Computed values

Sc2Se3 [No. 62], (100)-plane biaxial strain: +2% by PET-OMat-S (machine-learned potential) -> E_strain 6.059 meV/atom, mean in-plane stress (negative in compression) 2.188 GPa
delta3-MoN, uniaxially strained by -3% along [0001] by r2SCAN (remark: doubtful: the average over energy may be far from the value at the Fermi level itself, and can even change the other way) -> average DOS within approximately ±0.4 eV of the Fermi level 0.349 states/eV per atom
PtCoFe6 [No. 123], (001)-plane biaxial strain: +1% by PBE -> average DOS within approximately ±0.2 eV of the Fermi level 0.573 states/eV per atom, spin polarization near EF -40.97 %, maximum site-projected spin moment 2.765 μ_B
AlCuTe2, freestanding sheet, in-plane uniaxial ε = +6%, ⊥ shortest lattice translation, other dimensions kept constant by optB88-vdW -> calculated minimum direct energy gap 0.377 eV
SnZrSi2O8 [No. 71], (001) biaxial strain, ε∥ = -4.5%, ε⊥ = 0 by PBEsol -> nearest-neighbor distance averaged over all atoms 1.771 Å, distance from zirconium to the closest atom in its first coordination shell 1.967 Å, maximum distance from Zr to its first-shell neighbors 2.080 Å
Cu2IrGa [Fm-3m], at 5 GPa by PET-OMAD-S (machine-learned potential) -> average volume per atom 12.4 Å³ per atom
Ni4Rh [No. 166] by PET-OMat-S (machine-learned potential) -> wavenumber of the lowest-lying optical phonon at the Brillouin zone centre (negative if imaginary) 82.20 cm-1
BiFeO3 [R3c] by PBEsol (remark: not the ground state) -> magnetic moment per atom 0.64 μB/atom; vs experiment: BiFeO3 (perovskite): saturation moment per atom 0.01 μB (in a saturating field, 5 K, weak ferromagnetism of canted antiferromagnet, epitaxial film, SQUID magnetometry)
HfTiSe4 [Cmmm], at 6 GPa by r2SCAN -> average DOS within approximately ±0.2 eV of the Fermi level 0.109 states/eV per atom, H − H(R-3m) -160.7 meV/atom
MoW2Nb3 [No. 156] by PBE -> average volume per atom 16.9 Å³ per atom
Zn4SeTe3 [No. 6] by LDA -> wavenumber of the lowest-lying optical phonon at the Brillouin zone centre (negative if imaginary) 36.86 cm-1
TaLiO3 [No. 63] by SevenNet-0 (machine-learned potential) -> B0 65 GPa; vs experiment: TaLiO3 (R3c): bulk modulus 125.9 GPa (single crystal, 298 K, constant E, Reuss value from measured single-crystal elastic constants)